{"compound": "Sc2Ti3Ni9In5", "space_group": "C2, No. 5", "method": "r2SCAN", "density [g/cm³]": 7.79, "energy above competing phases [meV/atom]": 48, "cohesive energy [eV/atom]": 4.40, "states at Fermi level [per eV per atom]": 0.67}
{"compound": "theta-CuAl2", "space_group": "I4/mcm", "method": "PBE", "density [g/cm³]": 4.36, "energy above competing phases [meV/atom]": 23, "cohesive energy [eV/atom]": 3.63, "states at Fermi level [per eV per atom]": 0.35, "expt.": "density 4.36 g/cm³ (θ)"}
{"compound": "IrSi3P3", "space_group": "Cmc2_1, No. 36", "method": "r2SCAN", "density [g/cm³]": 5.21, "cohesive energy [eV/atom]": 4.97}
{"compound": "Cs2CuP", "space_group": "Cmcm", "method": "PBE", "density [g/cm³]": 4.39, "energy above competing phases [meV/atom]": -12, "cohesive energy [eV/atom]": 2.39}
{"compound": "Eu3SnN", "space_group": "Pm-3m, No. 221", "method": "r2SCAN", "density [g/cm³]": 7.71, "cohesive energy [eV/atom]": 3.94, "states at Fermi level [per eV per atom]": 1.86}
{"compound": "MnGe2", "space_group": "I4/mcm, No. 140", "method": "r2SCAN", "density [g/cm³]": 7.29, "energy above competing phases [meV/atom]": 172, "cohesive energy [eV/atom]": 3.59, "states at Fermi level [per eV per atom]": 0.46}
{"compound": "Gd3In", "space_group": "Pm-3m, No. 221", "method": "r2SCAN", "density [g/cm³]": 8.34, "energy above competing phases [meV/atom]": -18, "cohesive energy [eV/atom]": 4.00, "states at Fermi level [per eV per atom]": 0.73}
{"compound": "Eu2SeS", "space_group": "R-3m, No. 166", "method": "PBE", "density [g/cm³]": 6.45, "energy above competing phases [meV/atom]": 7, "cohesive energy [eV/atom]": 4.50, "states at Fermi level [per eV per atom]": 0.46}